Al2N3H3 [Cmc21]
functional: r²SCAN
volume: 9 Å^3/atom

Gd₃LuTi₄O₁₄ [C2, No. 5]
functional: HSE06
calculated band gap: 4.5 eV

GeSi2O6 [C2/c]
functional: HSE06
calculated band gap: 6.6 eV

BaSr₂PdBO₂N [P4/nmm, No. 129]
functional: r²SCAN+rVV10
volume: 17 Å^3/atom

Li2AuSc2O4Cl [R-3m]
functional: HSE06
calculated band gap: 3.2 eV

Ba₂SrLa₅Ir₂Ga₁₀ [R3̄m, No. 166]
functional: r²SCAN+rVV10
area-weighted mean surface energy from the Wulff construction: 0.74 J/m²
area fraction of the dominant facet family in the Wulff shape: 54 %
flatness of the crystal's equilibrium form: 2.42
Wulff shape elongation: 1
particle sphericity from the Wulff construction: 0.80
formation energy of a 5 nm nanoparticle: -0.493 eV/atom

Cs₆Pb₅InBr₁₈ [P1̄, No. 2]
functional: DD-RSH-CAM with r²SCAN's spin-orbit coupling
calculated band gap: 1.7 eV

TbCrSi [P4/nmm, No. 129]
functional: r²SCAN
theoretical density: 6.67 g/cm³
energy above the lowest-energy combination of other phases: 18 meV per atom
density of states at the Fermi level: 0.28 per eV per atom